DFT results

formula	symmetry	system	method	result
BiTeF	P3m1	+1.6% uniaxial strain along [11-20]	r2SCAN+D3(BJ)-ATM+SOC	calculated lowest direct bandgap 0.498 eV
Na3SH	Pm-3m	-	HSE06	calculated lowest direct bandgap 4.427 eV; directionally averaged hole effective mass (harmonic mean) 1.343 m_0
Sr3BAsO3	P63/mmc	on the lattice of Ca3BAsO3	LMBJ	calculated lowest direct bandgap 3.342 eV
BaSrSc$_{2}$Se$_{6}$	Cm	cell parameters taken from BaSrSc$_{2}$Te$_{6}$	PBEsol	calculated lowest direct bandgap 1.949 eV
ScInGaN$_{3}$	P3m1	-0.75% axial strain in the [0001] direction	HSE06	calculated lowest direct bandgap 2.957 eV
Ag$_{3}$AuS$_{2}$	R$\bar{3}$m	-	SCAN+rVV10	calculated lowest direct bandgap 2.021 eV
HgZn3Se2Te2	P3m1	-	M06-SX	calculated lowest direct bandgap 0.539 eV
RbYS$_{2}$	P6$_{3}$/mmc	+1.5% equibiaxial strain in (10$\bar{1}$0)	HSE06	calculated lowest direct bandgap 4.039 eV; energy relative to the unstrained structure 3.449 meV per atom; average in-plane stress (tensile positive) 1.318 GPa
Fr2LuAgBr6	Fm-3m	+0.75% uniaxial strain along [110]	B1WC	calculated lowest direct bandgap 4.406 eV
In$_{2}$Ga$_{3}$AlAs$_{6}$	Pmm2	-	HSE06	calculated lowest direct bandgap 1.031 eV
RuPSe	P2$_{1}$/c	-	PBEsol	calculated lowest direct bandgap 0.902 eV
Cs2AsF5	I4mm	-	QSGW	calculated lowest direct bandgap 8.806 eV